Simulation summary

## Ti2N2ClBr (Pmm2)
RPBE results
remark: doubtful
hole mass (harmonic mean over directions): 0.299 m_e

## H₂KNaSe₂ (Pm)
r²SCAN results
hole mass (harmonic mean over directions): 0.814 m_e

## Hf₄O₁₆Si₂SnTi (P4̄m2)
PBE results
hole mass (harmonic mean over directions): 3.900 m_e
energy of mixing from Hf2SnSiO8 and Hf2TiSiO8 in the I-4m2 structure: 2.700 meV/atom

## boron nitride (P6̄m2)
LDA results
remark: doubtful
hole mass (harmonic mean over directions): 0.892 m_e

## rhombohedral bismuth selenide (R3̄m)
GLLB-SC results
remark: doubtful
hole mass (harmonic mean over directions): 0.170 m_e
lab value: hole mass = 0.125 m_e

## Al₈As₃In₂P₅Sb₂ (Cm)
r²SCAN results
hole mass (harmonic mean over directions): 0.346 m_e
energy of mixing from In2Al8P5Sb5 and In2Al8P5As5 in the Cm structure: 9.678 meV/atom

## CsGaS2-mC16 (C2/c)
r²SCAN results
hole mass (harmonic mean over directions): 2.172 m_e
shear modulus (Hill average): 8.16 GPa
Young's modulus (Hill average): 21.03 GPa
Poisson's ratio (Hill average): 0.288
longitudinal speed of sound in a polycrystal: 2.789 km/s
transverse speed of sound in a polycrystal: 1.523 km/s

## AlGaIn₃N₈Sc₃ (Cm)
PBE results
hole mass (harmonic mean over directions): 0.620 m_e